Computed values

1. ReVS4 (space group P-3m1): GGA-PBE density of states within about 0.4 eV of the Fermi level 0.695 states/eV per atom, spin polarisation near the Fermi level -5.76 %, largest spin moment on one atom 0.458 μB
2. Sn2Si3C4Ge (space group R3m), at 6 GPa: rev-vdW-DF2 lattice constant a 3.143 Å, lattice constant c 48.93 Å, density 5.263 g/cm³, mean distance to the nearest neighbour 2.000 Å, shortest distance from Sn to its first shell of neighbours 2.060 Å, longest distance from Sn to its first shell of neighbours 2.251 Å
3. rutile HfO2, pressurized to 9 GPa: GGA-PBEsol enthalpy relative to the fluorite structure 89.13 meV/atom
4. Zr2HgCdS6 (space group R32), ε_biax = +0.8% in the (0001) plane: PET-OMAD-S (machine-learned potential) volume 22.0 Å³/atom
5. Ni3Co3MoTa (space group Pm): GGA-PBE shortest distance from Mo to its first shell of neighbours 2.523 Å, longest distance from Mo to its first shell of neighbours 2.619 Å
6. AgCr2Te4 (space group Fd-3m), ε_biax = -1% in the (001) plane: vdW-DF-cx density of states within about 0.4 eV of the Fermi level 0.321 states/eV per atom, spin polarisation near the Fermi level 37.96 %, largest spin moment on one atom 2.899 μB
7. Hf9Mn8Ni3 (space group I4/m): GGA-PBE volume 15.4 Å³/atom
8. Zn4CoTh (space group Cmcm): r²SCAN energy of formation -0.12 eV/atom
9. MoTiN2 (space group P-6), -1% [11-20] uniaxial strain: PET-OMat-S (machine-learned potential) volume 10.6 Å³/atom
10. SnHfPb2O6 (space group P4/mmm): HSE computed band gap 3.59 eV
11. TiO2 (space group Pca2_1), pressurized to 6 GPa: DFT-LDA computed smallest direct gap 2.645 eV; vs experimental value: TiO2 (anatase, I41/amd) at ambient pressure: smallest direct gap = 3.5 eV
12. GaInPSb (space group P3m1), ε_biax = +0.5% in the (0001) plane: GGA-PBEsol strain normal to the (0001) plane -0.223 %